Simulation summary

Task: estimate the PBE result for an atomically thin sheet of trigonal AsIRh [P3m1, no. 156] (3 layers).
Answer: DOS within ~0.2 eV of E_F 0.549 states/eV per atom

Q: What does LDA give for the tetragonal ordered AlP₀.₈As₀.₂(100) surface [I-4, no. 82] (8.8 Å film)?
A: The E_vac − E_CBM is 4.67 eV.

Task: estimate the PBEsol result for the orthorhombic NbO₄Ti(010) surface [Cmmm, no. 65] (13.5 Å film).
Answer: mean nearest-neighbor separation 1.942 Å, separation of the film's two opposite outermost atomic planes 12.86 Å and separation of the closest pair of atoms 1.812 Å

Q: What does PBEsol give for a neutral sulfur antisite on the copper site in rhombohedral CrCuS₂ [R3m, no. 160] (28-atom cell)?
A: The mean outward displacement of first-shell atoms from the defect site is 0.151 Å and the largest displacement magnitude among host-lattice atoms is 1.014 Å.